DFT results

Cs4Sn2Te7 (space group #5) by r2SCAN+rVV10 -> modulus of rigidity (G) 4 GPa, modulus of elasticity in tension 10 GPa
Sc3Ni(3 0 1) (space group #62), NM calculation by DFT-r2SCAN -> surface energy σ 1.43 J/m^2
GaAl2Se3 (space group #12) by r2SCAN+D4 -> calculated smallest direct gap 2.25 eV
K2BaSiTe4 (space group I-42m) by r2SCAN+rVV10 -> volume 35.8 Å^3/atom
PbCu7W8O32 (space group #1) by r2SCAN+U -> modulus of rigidity (G) 48 GPa, modulus of elasticity in tension 124 GPa
CoZr4(AsO4)6 (space group #148), V_O^0 defect, O-rich chemical potentials by r2SCAN+U -> ΔEf 2.47 eV
ZrPt5Al(1 0 0) (space group #12) by DFT-PBEsol -> surface energy σ 2.20 J/m^2
Cd2Zn2PS2Br (space group #4) by r2SCANh -> volume 24.1 Å^3/atom
Cr10Rh3Al2 (space group I4/mmm) by DFT-r2SCAN (remark: the magnetic order is undecided) -> magnetic moment 0.53 Bohr magnetons per atom
BaHfZrOs3PtAl2(0 0 1) (space group #59) by DFT-PBEsol -> electron work function 2.26 eV
RhPt2Cu (space group #166) by DFT-r2SCAN -> formation energy -0.09 eV per atom
TiV2Au2C2(0001) (space group #166) by DFT-r2SCAN -> electron work function 4.21 eV